Bi₃Ca₇O₂ (#139)
functional: r2SCAN+rVV10
net moment: 0.00 μB per atom

dehydroxylated pyrophyllite (Al₂Si₄O₁₁) (#2)
functional: r2SCAN+rVV10
net moment: 0.00 μB per atom

AgPd₂Ca₂ (#71)
functional: DFT-r2SCAN
net moment: 0.00 μB per atom

TaBSe (#166)
functional: vdW-DF-cx
net moment: 0.00 μB per atom

GaAuTeSe (#9)
functional: r2SCAN+rVV10
net moment: 0.00 μB per atom

Al₂YErO₆ (#26)
functional: DFT-r2SCAN
remark: 4f moments left out
net moment: 0.00 μB per atom

SrMgNiP₂O₈ (#2)
functional: r2SCAN+U
net moment: 0.00 μB per atom

AlCaGeH (#129)
functional: DFT-r2SCAN
net moment: 0.00 μB per atom

NiNa₃O₃ (#2)
functional: DFT-r2SCAN
net moment: 0.00 μB per atom

Ag2ICl2 (Immm)
functional: HSE06+D3
net moment: 0.00 μB per atom

Hf2MnAl3 (R-3m)
functional: DFT-r2SCAN
net moment: 0.00 μB per atom

CuAlTeS (Cc)
functional: r2SCANh
net moment: 0.00 μB per atom

Ga4AlSb5 (Imm2)
functional: r2SCAN+rVV10
net moment: 0.00 μB per atom

LaOsO3 (Pnma)
functional: DFT-r2SCAN
remark: the magnetic order is undecided
net moment: 0.20 μB per atom

spinel zinc indate
functional: r2SCANh
net moment: 0.00 μB per atom

ZrLiS₂ (#166)
functional: r2SCAN+rVV10
net moment: 0.00 μB per atom